First-principles data

## NbTi5Si6 [Immm, no. 71], aluminum-for-silicon substitution (site 1 of 3), 1 in 12
HSE12 results
average DOS within approximately ±0.4 eV of the Fermi level: 0.359 states/eV per atom

## La5Ag4Al [P4/mmm, no. 123], silicon-for-aluminum substitution, 1 in 4
r2SCAN+D4 results
average DOS within approximately ±0.4 eV of the Fermi level: 0.892 states/eV per atom

## Tl2TcCl6 [Fm-3m, no. 225]
PBEsol results
average DOS within approximately ±0.4 eV of the Fermi level: 0.796 states/eV per atom

## Y6Ge2As3Se [P-1, no. 2], neutral selenium-on-germanium antisite, 36-atom cell
r2SCAN+SOC results
average DOS within approximately ±0.4 eV of the Fermi level: 0.237 states/eV per atom

## HfZr2Ti4N7 [R3m], O substituting for N (site 4 of 7), 4.76% O
PBEsol results
average DOS within approximately ±0.4 eV of the Fermi level: 0.375 states/eV per atom

## Si4GeSn3 [Pmm2], neutral Si vacancy (site 3 of 3), 32-atom cell
HSE06 results
average DOS within approximately ±0.4 eV of the Fermi level: 0.208 states/eV per atom

## Ta5Si3 [Fmmm, no. 69], iron-for-silicon substitution (10-fold site), 1 in 12
r²SCAN results
average DOS within approximately ±0.4 eV of the Fermi level: 0.350 states/eV per atom
degree of spin polarisation around EF: -16.80 %
net magnetic moment of the simulation cell (spin only): 2.821 μB
largest on-site spin moment: 2.651 μB

## ZrSbSe [C2/m], Pb substituting for Sb, 1 in 10
PBEsol results
average DOS within approximately ±0.4 eV of the Fermi level: 0.235 states/eV per atom

## Zr2S3 [P-31c, no. 163], neutral missing sulfur atom, 40-atom cell
r²SCAN results
average DOS within approximately ±0.4 eV of the Fermi level: 0.457 states/eV per atom

## AgSnBi [F-43m, no. 216], gold-for-silver substitution, 12.5% Au
vdW-DF3-opt2 results
average DOS within approximately ±0.4 eV of the Fermi level: 0.413 states/eV per atom

## La2RhIn8 [P4/mmm, no. 123], silver-for-indium substitution (site 2 of 3), 6.25% Ag
HSEsol results
remark: doubtful: the average over energy may be far from the value at the Fermi level itself, and can even change the other way
average DOS within approximately ±0.4 eV of the Fermi level: 0.336 states/eV per atom

## Ta3B4 [Immm, no. 71]
PBEsol results
average DOS within approximately ±0.4 eV of the Fermi level: 0.270 states/eV per atom